Calculated properties

tetragonal Y4IrIn3 (P4/mmm, No. 123)
functional: r2SCAN
V/N: 24.9 Å³/atom

monoclinic K3LiHf2S6 (C2/m, No. 12)
functional: r2SCAN shifted to the HSE06 gap
E_onset (direct absorption, α = 1/μm): 3.54 eV
calculated onset energy in excess of the band gap E_g: 0.51 eV
E_onset (direct absorption, α = 10/μm): 3.60 eV
α_dir(589 nm): 0.00 per μm
limiting efficiency of a 0.5-micrometre-thick solar cell based on the direct absorption spectrum: 1.1 %

ScTiNiSi2 (C2/m)
functional: r2SCAN
DOS at E_F: 0.45 per eV per atom

tetragonal Sc2CoInC (P4/mmm, No. 123)
functional: r2SCAN
scandium 3d density of states at the Fermi energy per eV per scandium atom: 0.57
cobalt 3d density of states at the Fermi energy per eV per cobalt atom: 0.68
indium 5s density of states at the Fermi energy per eV per indium atom: 0.020
indium 5p density of states at the Fermi energy per eV per indium atom: 0.32
carbon 2p density of states at the Fermi energy per eV per carbon atom: 0.15

rhombohedral SrPb2NpO6 (R3, No. 146)
functional: r2SCAN
formation energy per atom: -2.38 eV per atom

Pt2CuAu6 (C2/m)
functional: r2SCAN
DOS at E_F: 0.35 per eV per atom

orthorhombic Ca2GeSe3 (Immm, No. 71)
functional: r2SCAN+rVV10
bulk elastic modulus: 57 GPa

LiMgRhO4 (Imma)
functional: HSE06
calculated minimum vertical gap between the valence and conduction bands: 1.97 eV

Np3Rh4P4 (Immm)
functional: r2SCAN
mean net atomic charge of Np from Bader analysis: 1.49 e
mean net atomic charge of Rh from Bader analysis: -0.34 e
mean net atomic charge of P from Bader analysis: -0.78 e

monoclinic thallium gallium disulfide (C2/c, No. 15)
functional: HSE06
calculated minimum vertical gap between the valence and conduction bands: 2.38 eV
calculated fundamental gap including spin–orbit effects: 2.05 eV
calculated smallest direct gap including spin–orbit coupling (SOC): 2.12 eV
experiment: smallest direct gap = 2.62 eV (monoclinic, single crystal, low temperature, exciton peak plus estimated exciton binding energy, exciton absorption), band gap = 2.45 eV (direct)

tetragonal ZrRuAl2 (P4/mmm, No. 123), Mössbauer hyperfine parameters of 99Ru
functional: r2SCAN
Ru isomer shift relative to Ru metal: -0.42 mm/s
Ru Mössbauer quadrupole coupling constant e²qQ: 0.21 mm/s
ruthenium electric field gradient (V_zz): 2.67 ×10²¹ V/m²
EFG asymmetry parameter η at the Ru site: 0.00

LiLaOS (P4/nmm)
functional: r2SCAN with spin–orbit coupling
spin-orbit split-off energy: 0.13 eV
valence-band spin-splitting energy: 0.00 meV
spin-splitting coefficient α_VB: 0.00 eV Å
spin-splitting energy ΔE (CB): 0.00 meV
conduction-band spin-splitting coefficient α: 0.00 eV Å

monoclinic Ca3Au2Sn2 (C2/m, No. 12)
functional: r2SCAN
ε_2^inter(3 eV): 6.9
ε_2^inter(5 eV): 6.2

tetragonal LaMnGa3 (I-4m2, No. 119)
functional: r2SCAN
lanthanum electric field gradient (V_zz): 5.24 ×10²¹ V/m²
EFG asymmetry parameter η at the La site: 0.00
unsigned quadrupole coupling constant (QCC) of La: 26.1 MHz
highest La NQR frequency: 5.59 MHz
manganese electric field gradient (V_zz): -4.14 ×10²¹ V/m²
EFG asymmetry parameter η at the Mn site: 0.00

tetragonal Ca2Au3Zn5 (P-4m2, No. 115)
functional: r2SCAN
unscreened intraband plasma energy: 5.85 eV
minimum principal-axis bare plasma energy ħω_p,min: 4.34 eV
lowest bulk plasmon energy: 10.03 eV
LSPR quality factor −ε′/ε″ (λ = 633 nm): 1.0
total solar absorptance of an opaque surface: 24 %
luminous transmittance of a 10 nm thick film: 35 %

C8H4N4O2Pb (C2221)
functional: r2SCAN+rVV10 shifted to the HSE06 gap
E_onset (direct absorption, α = 1/μm): 4.62 eV
calculated onset energy in excess of the band gap E_g: 0.05 eV
E_onset (direct absorption, α = 10/μm): 4.66 eV
α_dir(589 nm): 0.00 per μm
limiting efficiency of a 0.5-micrometre-thick solar cell based on the direct absorption spectrum: 0.0 %

HfZrCSb (P-6m2)
functional: r2SCAN
lightness (L*): 77
CIE a*: 5
CIE 1976 b* coordinate: 8
CIELAB chroma: 10

monoclinic VAsO4 (P21/c, No. 14)
functional: r2SCAN
J_s: 0.34 T

cubic Ca12Pd6Bi (Im-3, No. 204)
functional: r2SCAN
unsigned quadrupole coupling constant (QCC) of Pd: 99.6 MHz
highest Pd NQR frequency: 29.0 MHz
bismuth electric field gradient (V_zz): 0.00 ×10²¹ V/m²

orthorhombic BaLaPd2Sn4 (Amm2, No. 38)
functional: r2SCAN
lightness (L*): 74
CIE a*: -1
CIE 1976 b* coordinate: 2
CIELAB chroma: 2

Hf3Pd2PtGa3 (P-6)
functional: r2SCAN
minimum Pd–Ga interatomic distance: 2.58 Å
minimum Pt–Ga interatomic distance: 2.68 Å
minimum Hf–Pt interatomic distance: 2.76 Å
minimum Hf–Pd interatomic distance: 2.78 Å

orthorhombic SrNi2Al5 (Immm, No. 71)
functional: r2SCAN
DOS at E_F: 0.31 per eV per atom

orthorhombic CaAg3Al5 (Cmcm, No. 63)
functional: r2SCAN
worst-axis ρ_0λ: 31.1 ×10⁻¹⁶ Ω m²

cubic Sc4Ru7Si6 (Im-3m, No. 229)
functional: r2SCAN
ε_2^inter(3 eV): 18
ε_2^inter(5 eV): 9.2